Computed values

β-Si3N4(0001) (NH2: 6.0 nm⁻², NH: 6.0 nm⁻²), band of the symmetric N-H stretch of NH2 bonded to Si (one mode per cell) at the reacting site after the step Mo(CO)6 → Mo(CO)5* + CO, simulation cell of 1.5 nm²
functional: rev-vdW-DF2
remark: the product may have lower forms
mean length of the stretching bonds: 1.023 Å

Si(001)(2×1)-H, band of the Si-H stretch of SiH2 bonded to two Si (the higher in wavenumber of 2 such; one mode per cell) at the reacting site before the step H* + H* → H2(g) (with one atom from each of two neighbouring top atoms that aren't dimerised (SiH-H and GeH-H); each site atom also has an outer H), simulation cell of 2.4 nm²
functional: DFT (PBEsol)
mean length of the stretching bonds: 1.502 Å

hydroxylated α-Al2O3(0001), with 15.3 bridging OH per nm², band of the symmetric Si-C stretch of CH3 bonded to Si (mixed with the skeletal bend at Al bonded to six O; one mode per cell) at the reacting site after the step O-H* + SiMe3Cl → O-SiMe3* + HCl, 1.4 nm² cell
functional: rev-vdW-DF2
remark: the product may have lower forms
mean length of the stretching bonds: 1.894 Å

(101)-oriented alpha-cristobalite SiO2 with 4.9 surface NH2 sites per nm², band of the Si-N stretch of NH bonded to Hf and Si (mixed with the motion of the slab's own bonds; one mode per cell) at the reacting site after the step N-H* + HfCl4 → N-HfCl3* + HCl, simulation cell of 1.6 nm²
functional: r2SCAN+rVV10
remark: one of several forms of this termination; the product may have lower forms
mean length of the stretching bonds: 1.696 Å
Cartesian force constant between the bond's two atoms (along the bond): 21.0 eV/Å²
share of the named motion in the band: 45 %

hydroxylated monoclinic HfO2(-111), with 2.3 terminal OH and 2.3 bridging OH per nm², band of the antisymmetric N-C stretch of CH3 bonded to N (mixed with the rock of CH3 bonded to N; skeletal bend at Si bonded to two C, N and O; one mode per cell) at the reacting site after the step O-H* + SiMe2(NMe2)2 → O-SiMe2(NMe2)* + HNMe2, 1.3 nm² cell
functional: rev-vdW-DF2
remark: the product may have lower forms
mean length of the stretching bonds: 1.491 Å

otherwise H-terminated Ge(110), band of the Ge-H stretch of GeH bonded to three Ge (2 modes per cell) at the reacting site before the step H2S(g) → SH* + H* (at two bonded surface atoms (bare Ge and bare Ge)), simulation cell of 1.4 nm²
functional: r2SCAN+rVV10
mean length of the stretching bonds: 1.547 Å
Cartesian force constant between the bond's two atoms (along the bond): 14.5 eV/Å²